compound	symmetry	system	theory	remark	result
zinc blende AlN with Ca on 2.08% of the cation sites and O on 2.08% of the anion sites	-	stress-free, one quasi-random Al47CaN47O cell	HSE06 on r²SCAN+rVV10 geometries	not checked against measurements	E_VBM − E_VBM(wurtzite), aligned at the anions 0.12 eV; LUMO level relative to the wurtzite phase's LUMO, aligned at the anions -1.11 eV
amorphous SiO2 with a free OH coverage of 1.4 per nm²	-	reaction Si* + GeCl4(g) → [1 Ge in Si's place]* + SiCl4(g) at a top Si atom (originally bonded to 4 O), cell area 1.45 nm²	r²SCAN+rVV10	not checked against measurements; one patch of a glass that a learned potential made; the site is in a strained three-membered ring; the surface is metastable, as it has a lower form	ΔE_rxn of the conversion 1.69 eV
ferroelectric LiNbO3	R3c, #161	bismuth atom occupying a niobium lattice site (BiNb)	HSE06	spin-orbit coupling matters here, and is left out; the host's gap is unsure	(0/2-) CTL above the VBM 2.87 eV; (0/2-) CTL below the CBM 2.26 eV
decomposition of Si3H8* to SiH3SiH2* + SiH3* on t-WSi2(112) with Si termination and a precoverage of 9.6 CO/nm²	-	A = 1.24 nm²	r²SCAN+rVV10//rev-vdW-DF2	the same calculation in rev-vdW-DF2 missed its lab check on clean surfaces' barriers; the layer has a lower arrangement that the search missed; the surface itself rearranges; counts from the reactant's rearranged layer; the search may have missed a lower arrangement of the layer; may include a further rebuilding of the surface; the layer is metastable; a lower path may have been missed; no saddle, and the path may rise further	E_max of the proposed path vs. gas-phase reactant 2.51 eV
initially bare m-WO3(001) at an oxygen replacement density of 2.8 nm⁻², with 2 Cl taking the place of each O	-	cell area 1.08 nm²	r²SCAN+rVV10	-	average Bader charge, before surface modification, on surface W atoms that receive 1 added Cl 3.12 e; average Bader charge on surface W atoms with 1 added Cl, after surface modification 3.08 e; mean W–O back-bond length before modification, for back bonds that stay intact, surface W bonded to 1 of the added Cl 1.929 Å; mean d(W–O) of intact back bonds, post-modification, surface W with 1 added Cl 1.911 Å
Si-on-Hf substitution near the interface between an orthorhombic Hf0.5Zr0.5O2(100) overlayer and amorphous SiO2	-	6.3 Å into orthorhombic Hf0.5Zr0.5O2 from interface 1, site bonded to 7 O	TASK	one site in one model; shallow levels aren't counted	favored charge state at E_F = E_V of orthorhombic Hf0.5Zr0.5O2 2 e; favored charge state at E_F = E_C of orthorhombic Hf0.5Zr0.5O2 -2 e
Co(CO)3(NO)* dissociation to Co(CO)2(NO)* and CO* on Al–Co-terminated CoAl(110) with an adlayer of 14.3 Al atoms nm⁻²	-	A = 0.91 nm²	harmonic transition-state theory on optB88-vdW//rev-vdW-DF2	the same calculation in rev-vdW-DF2 missed its lab check on clean surfaces' barriers; the surface itself rearranges; the layer rearranges into a lower form than its reference; an adsorbed state may be short-lived; only an estimate, as no saddle converged; may be too fast, as any rise to the separated fragments isn't counted	log10 of the forward rate constant in s⁻¹ at 200 °C 10.9; log10 of the forward rate constant in s⁻¹ at 300 °C 11.3; log10 of the forward rate constant in s⁻¹ at 400 °C 11.5
amorphous In-Ga oxide (In:Ga = 1:1)	-	O atom (bonded to 1 In and 2 Ga; 3.05 Å from the defect) at interstitial H (charge +1; as a hydroxyl; nearest metals Ga at 2.5 Å, In at 2.6 Å, Ga at 2.6 Å, Ga at 2.7 Å and In at 2.8 Å)	HSE06 on r²SCAN geometries	such values missed their lab check; a learned potential made the glass; includes a lasting rearrangement of the glass	electric quadrupole coupling constant C_Q of the O-17 nucleus 5.97 MHz